Simulation summary

Within GGA-PBEsol, KScC₂O₆ (R3̄, No. 148) is found to have an incompressibility of 48 GPa.
Within r²SCAN, Nb2MoO8 (Cm) is found to have a mean bond length at the Nb site for 5-fold coordination of 1.968 Å.
Within GGA-PBEsol, MgBeSn₂P₂As₂ (P1, No. 1) (under biaxial strain of +3% in the (001) plane) is found to have a strain energy of 10.99 meV atom⁻¹ and a mean biaxial stress (tension positive) of 2.436 GPa.
CoPdSi₄ (R3̄m, No. 166) was studied in GGA-PBEsol, where its average volume per atom equals 14.0 Å3/atom.
When unstrained Cu0.75Ni0.25 (alloy, Fm-3m) is measured, the band gap is 0 eV (metallic, no gap). Within r²SCAN, NiCu₃ (Pm3̄m, No. 221) (using the NiPt₃ cell parameters) is found to have a calculated bandgap of 0.00 eV.
Within GGA-PBEsol, SnGe₄ (R3m, No. 160) (uniaxially strained by -1.6% along [0001]) is found to have an average volume per atom of 24.9 Å3/atom.
AuCuIn₂O₄ (P6̄m2, No. 187) (P = 4 GPa) was studied in HSE, where its calculated bandgap equals 1.32 eV.
Pt₄Pd₆LiNi (I4/mmm, No. 139) was studied in GGA-PBEsol, where its softest optical mode frequency at q = 0 (negative if unstable) equals 63.43 cm^-1.
MgMnSi (P4/nmm) was studied in HSEsol (remark: not the ground state), where its magnetic moment per atom equals 1.13 μ_B/atom.
GeSi₅ (I4̄m2, No. 119) (uniaxially strained by -0.8% along [001]) was studied in AK13, where its calculated bandgap equals 1.39 eV.
Pt₄AlGa₃Ge₄ (P4̄3m, No. 215) was studied in GGA-PBEsol, where its incompressibility equals 132 GPa.
NaLaZrO4 (P4/nmm) was studied in r²SCAN, where its calculated bandgap equals 3.79 eV.
Within r²SCAN, CdHfN₂ (R3̄m, No. 166) (remark: doubtful: two programs disagree under PBEsol) is found to have a double refraction (ne − no) of -0.181.
Within rMS-RPBEl, MgAgPdAu (Pmmm, No. 47) is found to have a N(E) within ~0.2 eV of EF of 0.202 states/eV per atom and a ⟨vF⟩ of 9.028 10⁵ m/s.
Within r²SCAN, CuAg₃ (Pm3̄m, No. 221) is found to have an electron-phonon resistivity at 300 K of 2.5 μΩ-cm.
BCl (P4₂/nmc, No. 137) (P = 0.5 GPa) was studied in HSE06+D3, where its softest optical mode frequency at q = 0 (negative if unstable) equals 38.72 cm^-1.
LaSc3N4 (P-43m) (on the lattice of YSc3N4) was studied in r2SCAN+rVV10, where its calculated bandgap equals 2.48 eV.
Within mBEEF, BaMgPt₂In (F222, No. 22) is found to have a N(E) within ~0.4 eV of EF of 0.476 states/eV per atom.
Ti₅WC₃ (P3m1, No. 156) was studied in GGA-PBEsol, where its electron-phonon resistivity at 300 K equals 45.0 μΩ-cm.
Within PET-OMat-S (machine-learned potential), CoRuAg (I4mm, No. 107) is found to have a second-order elastic constant C44 of 78.23 GPa, a ν_VRH of 0.287, an aggregate compressional wave velocity VP of 4.728 km/s, a transverse elastic wave velocity in the polycrystal of 2.582 km/s and a Debye temperature from elastic wave velocities of 354.6 K.
Within PBE0+SOC, Cd₂AlBiO₆ (R3, No. 146) is found to have a calculated bandgap of 2.79 eV.
InScAu₂Si₂ (P6̄m2, No. 187) was studied in DFT-LDA, where its N(E) within ~0.2 eV of EF equals 0.388 states/eV per atom.
Within r²SCAN, TaPt₂ (Immm, No. 71) is found to have a total EPC strength λ of 0.454 and an electron mean free path at 300 K of 8.684 nm.
CuSn2 (Pnnm) was studied in GGA-PBEsol, where its average volume per atom equals 21.7 Å3/atom.
WCoCu (Imm2, No. 44) (using the WCoPt cell parameters) was studied in r²SCAN, where its ⟨dNN⟩ equals 2.629 Å and its avg. NN distance at the Cu site (12 neighbors) equals 2.691 Å.
Within HSE, YGaCO (P6₃mc, No. 186) (remark: without LO-TO splitting) is found to have a maximum zone-center phonon frequency (no LO-TO splitting) of 669 cm^-1.
Within GGA-PBEsol, NbZrTa2Si2 (I4mm) is found to have a ΔHf of -0.63 eV/atom.
Cs2Hg3Zr2S8 (P-1) was studied in r2SCAN+rVV10, where its me* equals 0.60 m_e.
CaLaNO (R3m) was studied in GGA-PBEsol (remark: without LO-TO splitting), where its maximum zone-center phonon frequency (no LO-TO splitting) equals 480 cm^-1.
Ga₂BiSbO₈ (Immm, No. 71) was studied in r²SCAN, where its density equals 7.368 g/cm^3, its ⟨dNN⟩ equals 1.993 Å, its a equals 6.284 Å, its unit-cell parameter b equals 6.462 Å, its lattice parameter c equals 6.639 Å and its avg. NN distance at the Ga site (6 neighbors) equals 1.992 Å.
Cu₄As (I4/m, No. 87) (uniaxially strained by -2.4% along [110]) was studied in r²SCAN, where its average volume per atom equals 12.5 Å3/atom.
LiMgSeI (R3m) was studied in GGA-PBEsol, where its incompressibility equals 30 GPa.